With DFT (r2SCAN), we obtain for Au3Cu12Zn10Ag2 [Fmm2] (middle dopant pair) an a of 11.42 Å, a lattice constant b of 11.31 Å, a unit cell dimension c of 11.23 Å and a minimum Ag–Ag separation of 3.812 Å.
With DFT (r2SCAN), we obtain for Sr3Mg2Au3Sn [Amm2] an a of 4.328 Å, a lattice constant b of 13.73 Å, a unit cell dimension c of 8.007 Å, a density ρ of 7.129 g/cm^3, a ⟨d_NN⟩ of 2.997 Å and a minimum distance between any two atoms of 2.808 Å.
Calculations on Dy(Y) in YScO4 [Cm] (1 out of 4) with DFT (PBEsol) yield an a of 6.662 Å, a lattice constant b of 3.545 Å, a unit cell dimension c of 5.893 Å, an average nearest-neighbor distance at the 7-coordinate dopant site of 2.288 Å and a lattice volume change on a per-atom basis of 0.095 %.
Calculations on Ti(Ta) in K2TaRuO6 [Fm-3m] (1 out of 4) with DFT (r2SCAN) (remark: not the ground state; doubtful: the cells may be in different spin or electronic states, so their differences needn't come from the stated change) yield an a of 7.857 Å and a lattice volume change on a per-atom basis of -1.185 %.
With DFT (r2SCAN), we obtain for WAlSe4 [C2/m] an a of 11.46 Å, a lattice constant b of 7.092 Å, a unit cell dimension c of 6.482 Å, a density ρ of 6.703 g/cm^3, a ⟨d_NN⟩ of 2.449 Å and an angle β between the conventional lattice vectors a and c of 97.67 °.
With DFT (PBEsol), we obtain for Co2Cu5 [C2/m] an a of 8.235 Å, a lattice constant b of 2.481 Å, a unit cell dimension c of 7.611 Å, a density ρ of 9.357 g/cm^3, a ⟨d_NN⟩ of 2.454 Å and an angle β between the conventional lattice vectors a and c of 96.13 °.
With DFT (r2SCAN), we obtain for MgZn2SeTe2 [P3m1] an a of 4.290 Å and a unit cell dimension c of 10.58 Å.
Calculations on Zn(Ga) (5-fold site) in Sr2Pd4AuGa3 [P-4m2] (6.67% Zn-doped) with DFT (r2SCAN) yield an a of 4.361 Å, a unit cell dimension c of 10.63 Å, an average nearest-neighbor distance at the 5-coordinate dopant site of 2.562 Å and a lattice volume change on a per-atom basis of -0.164 %.
Calculations on Cd(Mo) in wolframite-type magnesium molybdate (1 out of 4) with hybrid DFT (HSE06) yield an a of 4.712 Å, a lattice constant b of 5.843 Å, a unit cell dimension c of 5.059 Å, an average nearest-neighbor distance at the 4-coordinate dopant site of 2.181 Å and a lattice volume change on a per-atom basis of 6.830 %.
Calculations on Fe(Pd) in Ti2Pd2Ni2InAl [P-4m2] (1 out of 8) with DFT (r2SCAN) yield an a of 4.290 Å, a unit cell dimension c of 6.238 Å, an average nearest-neighbor distance at the 13-coordinate dopant site of 2.726 Å and a lattice volume change on a per-atom basis of -1.289 %.
With DFT (r2SCAN), we obtain for Ni substituting for Cd in zinc-blende CdTe [F-43m] (1 in 16) an a of 6.514 Å, an average nearest-neighbor distance at the 4-coordinate dopant site of 2.568 Å and a lattice volume change on a per-atom basis of -2.224 %.
With DFT (r2SCAN), we obtain for Cu(Ru) in Ta6VRu [I4/mmm] (1 out of 4) an a of 4.534 Å, a unit cell dimension c of 13.06 Å, an average nearest-neighbor distance at the 8-coordinate dopant site of 2.765 Å and a lattice volume change on a per-atom basis of -0.036 %.
Calculations on VCoAs [Pnma] with DFT (PBEsol) yield an a of 5.910 Å, a lattice constant b of 3.666 Å, a unit cell dimension c of 6.837 Å, a density ρ of 8.286 g/cm^3, a ⟨d_NN⟩ of 2.342 Å and a minimum distance between any two atoms of 2.281 Å.
With DFT (r2SCAN), we obtain for Cd(Si) in BaSi2 (barium disilicide) [P4332] (6.25% Cd-doped) an a of 6.786 Å, an average nearest-neighbor distance at the 3-coordinate dopant site of 2.620 Å and a lattice volume change on a per-atom basis of 2.026 %.
Calculations on La3Pd [Cmcm] with DFT (r2SCAN) yield an a of 3.960 Å, a lattice constant b of 12.42 Å, a unit cell dimension c of 10.24 Å, a density ρ of 6.903 g/cm^3, a ⟨d_NN⟩ of 3.028 Å and a minimum distance between any two atoms of 2.986 Å.
Calculations on Cd(Zn) in ZnIn2SiO6 [R-3] (1 out of 4) with DFT (r2SCAN) yield an a of 5.318 Å, a unit cell dimension c of 13.08 Å, an average nearest-neighbor distance at the 6-coordinate dopant site of 2.238 Å and a lattice volume change on a per-atom basis of 2.633 %.
Calculations on Fe3Co4Pt3Ni2 [Pm] with DFT (r2SCAN) yield an a of 6.451 Å, a lattice constant b of 2.794 Å and a unit cell dimension c of 8.400 Å.
With DFT (r2SCAN), we obtain for Na2Ti6O13 (sodium hexatitanate) [P-1] an a of 3.727 Å, a lattice constant b of 7.778 Å and a unit cell dimension c of 9.204 Å.
Calculations on RuAsTe [P-1] with DFT (r2SCAN) yield an a of 6.328 Å, a lattice constant b of 6.394 Å and a unit cell dimension c of 6.439 Å.
Calculations on WTiMo2Se8 [Imm2] with r²SCAN+rVV10 yield an a of 3.333 Å, a lattice constant b of 25.92 Å and a unit cell dimension c of 5.820 Å.
With DFT (r2SCAN), we obtain for Sc3Cu2Ga9 [C2/m] an a of 10.54 Å, a lattice constant b of 11.73 Å and a unit cell dimension c of 4.013 Å.
Calculations on O(N) (site 3 of 4) in CaMg2Al2N4 [Cm] (5% O-doped) with DFT (r2SCAN) yield an a of 11.30 Å, a lattice constant b of 3.271 Å, a unit cell dimension c of 8.030 Å, an average nearest-neighbor distance at the 4-coordinate dopant site of 2.023 Å and a lattice volume change on a per-atom basis of 0.742 %.
With DFT (r2SCAN), we obtain for Ba2Ru3O10 [P-1] an a of 5.577 Å, a lattice constant b of 6.519 Å and a unit cell dimension c of 6.591 Å.
With DFT (PBEsol), we obtain for Ti substituting for Pu (6-fold site) in Pu5Os3 [C2/c] (1 in 20) an a of 11.96 Å, a lattice constant b of 10.59 Å, a unit cell dimension c of 5.704 Å, an average nearest-neighbor distance at the 6-coordinate dopant site of 2.727 Å and a lattice volume change on a per-atom basis of -0.856 %.
Calculations on Se(N) (4-fold site) in K2BC3N3 [Fdd2] (1 out of 12) with hybrid DFT (HSE06) yield an a of 11.03 Å, a lattice constant b of 13.64 Å, a unit cell dimension c of 9.186 Å, a d_avg (doped site to nearest atom) of 1.766 Å and a lattice volume change on a per-atom basis of 4.833 %.
Calculations on InCr4CoSe8 [I-4m2] with DFT (PBEsol) yield an a of 7.379 Å and a unit cell dimension c of 10.44 Å.
Calculations on Cu(Ni) in Heusler ScNi2Al (1 out of 16) with DFT (r2SCAN) yield an a of 6.017 Å, an average nearest-neighbor distance at the 8-coordinate dopant site of 2.626 Å and a lattice volume change on a per-atom basis of 0.480 %.
With DFT (r2SCAN), we obtain for CaSc4Ni5 [P4/mmm] an a of 3.196 Å, a unit cell dimension c of 16.01 Å, a density ρ of 5.214 g/cm^3, a ⟨d_NN⟩ of 2.709 Å and a minimum distance between any two atoms of 2.620 Å.
Calculations on NaLi2AsO4 [Pmn21] with hybrid DFT (HSE06) yield an a of 6.942 Å, a lattice constant b of 5.246 Å and a unit cell dimension c of 5.064 Å.
Calculations on Si(P) in MgCuP [P4/nmm] (12.5% Si-doped) with DFT (r2SCAN) yield an a of 3.832 Å, a unit cell dimension c of 6.153 Å, an average nearest-neighbor distance at the 9-coordinate dopant site of 2.589 Å and a lattice volume change on a per-atom basis of 0.624 %.
Calculations on Be substituting for Al in CuAl2O4 [I41/amd] (1 in 8) with DFT (PBEsol) yield an a of 5.699 Å, a unit cell dimension c of 7.957 Å, an average nearest-neighbor distance at the 6-coordinate dopant site of 1.875 Å and a lattice volume change on a per-atom basis of -2.002 %.
Calculations on Ga(Zn) in Ir3Zn [I4/mmm] (1 out of 8) with DFT (r2SCAN) yield an a of 3.846 Å, a unit cell dimension c of 7.570 Å, an average nearest-neighbor distance at the 12-coordinate dopant site of 2.708 Å and a lattice volume change on a per-atom basis of 0.159 %.